Computed values

Calculations on LiTi2O4 spinel with GGA-PBEsol yield a density of states N(E) averaged over approximately EF ± 0.4 eV of 0.336 states/eV per atom.
With PBE+D3(BJ), we obtain for TaMoSe4 (P-3m1, no. 164) a density of states N(E) averaged over approximately EF ± 0.4 eV of 0.352 states/eV per atom.
With BLYP, we obtain for Nb4CN3 (Amm2) (Amm2 order) a density of states N(E) averaged over approximately EF ± 0.4 eV of 0.340 states/eV per atom.
Calculations on Ru5Si3 (P63/mcm, no. 193) (at the lattice parameters of Fe5Si3) with GGA-PBEsol yield a density of states N(E) averaged over approximately EF ± 0.4 eV of 0.696 states/eV per atom.
Calculations on VTaC2 (P-6, no. 174) with GGA-PBE (remark: doubtful: the average over energy may be far from the value at the Fermi level itself, and can even change the other way) yield a density of states N(E) averaged over approximately EF ± 0.4 eV of 0.480 states/eV per atom.
Calculations on NbWTi2O8 (Immm) (+4.5% uniaxial strain along [100], other dimensions held) with LDA yield a density of states N(E) averaged over approximately EF ± 0.4 eV of 0.597 states/eV per atom, a strain energy Es of 25.70 meV per atom and a uniaxial stress (+ tensile, − compressive) of 16.88 GPa.
With WC, we obtain for Sr3ZrMoO7 (I4mm, no. 107) (at the lattice parameters of Sr3TiMoO7) a density of states N(E) averaged over approximately EF ± 0.4 eV of 0.220 states/eV per atom.
With GGA-PBEsol, we obtain for Co10Pd5Ni (Pm, no. 6) (uniaxial strain ∥ [001]: +2%, transverse dimensions constant) a density of states N(E) averaged over approximately EF ± 0.4 eV of 0.983 states/eV per atom, a spin polarization around the Fermi energy of -68.18 %, a maximum local spin moment of 1.887 Bohr magnetons, a strain energy Es of 5.546 meV per atom and a uniaxial stress (+ tensile, − compressive) of 7.192 GPa.